Computed values

Q: What does r2SCAN meta-GGA give for wurtzite AlN with Ca on 16.7% of the cation sites and Ta on 8.33% of the cation sites (stress-free, one quasi-random Al36Ca8Ta4N48 cell)?
A: The open-circuit LA velocity along c, vL^D is 8.31 km s⁻¹.

Task: estimate the r2SCAN meta-GGA result for wz-Al0.75Sc0.25N:Mg,Hf with 8.33% Mg and 8.33% Hf as percentages of all cation sites (zero pressure, one Al28Sc12Hf4Mg4N48 SQS).
Answer: open-circuit LA velocity along c, vL^D 7.85 km s⁻¹